DFT results

formula & case & theory & remark & energy change of reaction from isolated reactants to adsorbed products [eV] \\
\hline
a-HfO$_{2}$ with a surface OH coverage of 6.7 per nm² & reaction C5H7O2* + H2O → Hacac + OH* at a full inhibitor layer of acetylacetone (enol) (bound by Hacac + OH* → C5H7O2* + H2O; 3.3 per nm²), in-plane cell area 1.19 nm² & HSE06-D3(BJ)//r2SCAN+rVV10 & r2SCAN+rVV10 missed its lab check on layers' densities and losses; one patch of a glass that a learned potential made; the gaseous product is hardly bound there & 1.16 \\